Calculated properties

With PET-OMAD-S (machine-learned potential), we obtain for BePb3S2Se2 (space group #160) (remark: without LO-TO splitting) a maximum zone-center phonon frequency (no LO-TO splitting) of 402 cm-1.
With PET-OMat-S+D3(BJ) (machine-learned potential), we obtain for AsSbSeTe2 (space group #160) (remark: without LO-TO splitting) a maximum zone-center phonon frequency (no LO-TO splitting) of 205 cm-1.
Calculations on Ca2AuO2I (space group #166) with PBEsol (remark: without LO-TO splitting) yield a maximum zone-center phonon frequency (no LO-TO splitting) of 595 cm-1.
Calculations on NiPt2PdSi4 (space group #6) with SevenNet-l3i5 (machine-learned potential) (remark: without LO-TO splitting) yield a maximum zone-center phonon frequency (no LO-TO splitting) of 385 cm-1.
Calculations on MgAg2SiSSe3 (space group Cm) with PET-OMat-S (machine-learned potential) (remark: without LO-TO splitting) yield a maximum zone-center phonon frequency (no LO-TO splitting) of 447 cm-1.
Calculations on PtCoAl (space group P-62m) with r2SCAN (remark: without LO-TO splitting) yield a maximum zone-center phonon frequency (no LO-TO splitting) of 464 cm-1.
With PET-OMat-S (machine-learned potential), we obtain for ScHfZr6 (space group #187) (remark: without LO-TO splitting) a maximum zone-center phonon frequency (no LO-TO splitting) of 199 cm-1.
Calculations on Ge7Si2C3 (space group #8) with MACE-MPA-0 (machine-learned potential) (remark: without LO-TO splitting) yield a maximum zone-center phonon frequency (no LO-TO splitting) of 543 cm-1.
With PET-OMat-S (machine-learned potential), we obtain for RuTi3Ni4Ge4 (space group P3m1) (remark: without LO-TO splitting) a maximum zone-center phonon frequency (no LO-TO splitting) of 317 cm-1.
With PET-OMAD-S (machine-learned potential), we obtain for Au2Ag6Sb (space group #71) (remark: without LO-TO splitting) a maximum zone-center phonon frequency (no LO-TO splitting) of 159 cm-1.
With rVV10, we obtain for C13H10N4S5 (space group #5) (remark: without LO-TO splitting) a maximum zone-center phonon frequency (no LO-TO splitting) of 3295 cm-1.
With PET-OMat-S (machine-learned potential), we obtain for MgPb2ZnSe4 (space group I-4) (remark: without LO-TO splitting) a maximum zone-center phonon frequency (no LO-TO splitting) of 252 cm-1.
Calculations on Ag6BiSbTe4Se4 (space group #1) with PET-MAD-S 1.6 (machine-learned potential) (remark: without LO-TO splitting) yield a maximum zone-center phonon frequency (no LO-TO splitting) of 212 cm-1.
Calculations on PbHg2SeTe2 (space group Cm) with PET-OMAD-S (machine-learned potential) (remark: without LO-TO splitting) yield a maximum zone-center phonon frequency (no LO-TO splitting) of 166 cm-1.
With PET-MAD-S 1.6 (machine-learned potential), we obtain for Hf2VC2N (space group #44) (remark: without LO-TO splitting) a maximum zone-center phonon frequency (no LO-TO splitting) of 676 cm-1.
Calculations on CaMgCu2Sb2 (space group #164) with MACE-MPA-0 (machine-learned potential) (remark: without LO-TO splitting) yield a maximum zone-center phonon frequency (no LO-TO splitting) of 207 cm-1.
Calculations on PbHg4S5 (space group I-4m2) with PET-OMat-S (machine-learned potential) (remark: without LO-TO splitting) yield a maximum zone-center phonon frequency (no LO-TO splitting) of 247 cm-1.
With MACE-MPA-0 (machine-learned potential), we obtain for RbCdSbCl6 (space group #149) (remark: without LO-TO splitting) a maximum zone-center phonon frequency (no LO-TO splitting) of 242 cm-1.
With PBEsol, we obtain for CaCo2Ga2 (space group #139) (remark: without LO-TO splitting) a maximum zone-center phonon frequency (no LO-TO splitting) of 292 cm-1.
Calculations on Te2AsPCl2 (space group #8) with PET-MAD-S 1.6+D3(BJ) (machine-learned potential) (remark: without LO-TO splitting) yield a maximum zone-center phonon frequency (no LO-TO splitting) of 324 cm-1.
With PBEsol, we obtain for Bi2InGaC2O2 (space group #156) (remark: without LO-TO splitting) a maximum zone-center phonon frequency (no LO-TO splitting) of 576 cm-1.
With r2SCAN, we obtain for CsCl-type HfRu (+1.5% axial strain in the [111] direction) (remark: without LO-TO splitting) a maximum zone-center phonon frequency (no LO-TO splitting) of 171 cm-1.
Calculations on Hf2SnGeO8 (space group #65) with PBEsol (remark: without LO-TO splitting) yield a maximum zone-center phonon frequency (no LO-TO splitting) of 781 cm-1.
With PET-OMat-S (machine-learned potential), we obtain for GdCuAl4Ge2 (space group #166) (remark: without LO-TO splitting) a maximum zone-center phonon frequency (no LO-TO splitting) of 291 cm-1.
Calculations on ZrNiZnSi2 (space group I-4m2) with SevenNet-0 (machine-learned potential) (remark: without LO-TO splitting) yield a maximum zone-center phonon frequency (no LO-TO splitting) of 488 cm-1.
Calculations on BaAgPS4 (space group I-4) with PBEsol (remark: doubtful: it relaxed to a cell whose proportions differ from the given one's by over 8%; without LO-TO splitting) yield a maximum zone-center phonon frequency (no LO-TO splitting) of 527 cm-1.
Calculations on NaGaAsH (space group #186) with PBEsol (remark: without LO-TO splitting) yield a maximum zone-center phonon frequency (no LO-TO splitting) of 1603 cm-1.
With r2SCAN, we obtain for Sn3SeTe2 (space group #164) (-0.5% axial strain in the [0001] direction) (remark: without LO-TO splitting) a maximum zone-center phonon frequency (no LO-TO splitting) of 142 cm-1.
Calculations on AgCu2Ga5 (space group #8) with PET-OMat-S (machine-learned potential) (remark: without LO-TO splitting) yield a maximum zone-center phonon frequency (no LO-TO splitting) of 204 cm-1.
With PET-OMAD-S (machine-learned potential), we obtain for GaAl4SbAs4 (space group #44) (remark: without LO-TO splitting) a maximum zone-center phonon frequency (no LO-TO splitting) of 356 cm-1.
Calculations on Ni3Fe2Co2 (space group #44) with PET-OMat-S (machine-learned potential) (remark: without LO-TO splitting) yield a maximum zone-center phonon frequency (no LO-TO splitting) of 272 cm-1.
Calculations on Ca6Bi2O (space group Fm-3m) with PET-OMat-S (machine-learned potential) (remark: without LO-TO splitting) yield a maximum zone-center phonon frequency (no LO-TO splitting) of 262 cm-1.